{"compound": "the gas-phase reaction WCl5 + Si(OH)(OSiH3)3 → W(OH)Cl4 + SiCl(OSiH3)3", "system": "second reactant: a molecular model of a lone silanol; surface modeled: silica", "method": "ωB97M-V//ωB97X-D3(BJ)", "remark": "not checked against measurements; strong spin-orbit coupling is left out", "reaction enthalpy at 298 K [kJ/mol]": -5.5, "Gibbs energy of reaction at 100 °C and 1 bar [kJ/mol]": -11.6, "Gibbs energy of reaction at 200 °C and 1 bar [kJ/mol]": -13.3, "Gibbs energy of reaction at 300 °C and 1 bar [kJ/mol]": -15.0, "Gibbs energy of reaction at 400 °C and 1 bar [kJ/mol]": -16.7}
{"compound": "the bcc Mo(110) / 14.2 O atoms per nm² / bcc W(110) junction", "system": "listed from the bottom up, strained by up to 0.3%, close-packed rows parallel", "method": "DFT (r2SCAN)", "remark": "this method missed its lab check; an idealized interface", "work of separation (at the weakest cut) [J/m²]": 1.79}
{"compound": "BN", "space_group": "F-43m", "system": "S on N's site, charge +1, no free-carrier scattering, 1e20 defects/cm³", "method": "PBEsol (partly with r2SCAN force constants) + T-matrix and Boltzmann transport", "remark": "the same calculation in r2SCAN missed its lab check on dopants that give free carriers", "mean phonon-defect scattering rate from the mass change alone (3 THz) [ns⁻¹]": 0.051, "mean phonon-defect scattering rate from the mass change alone (4 THz) [ns⁻¹]": 0.17, "mean phonon-defect scattering rate from the mass change alone (6 THz) [ns⁻¹]": 1.1, "mean phonon-defect scattering rate from the mass change alone (8 THz) [ns⁻¹]": 4.9, "mean phonon-defect scattering rate from the mass change alone (12 THz) [ns⁻¹]": 68, "mean phonon-defect scattering rate from the mass change alone (16 THz) [ns⁻¹]": 72}
{"compound": "baddeleyite-type hafnium(IV) oxide", "system": "indium substitutional on hafnium complexed with an oxygen-site vacancy (In_Hf–V_O), 3-fold Hf-coordinated O site, mean distance 2.08 Å, total magnetic moment 1 μB for q = 0 and 0 μB for q = -1", "method": "HISS", "remark": "one charge is never the lowest (negative U); one vibration describes it poorly; such values missed their lab check", "Huang Rhys factor (charge 0, from the geometry of charge -1)": 75, "effective phonon energy (charge 0, along the 0/-1 configuration coordinate) [meV]": 18, "Huang Rhys factor (charge -1, from the geometry of charge 0)": 77, "effective phonon energy (charge -1, along the 0/-1 configuration coordinate) [meV]": 18, "emission width at 0 K (electron capture at charge 0) [eV]": 0.45}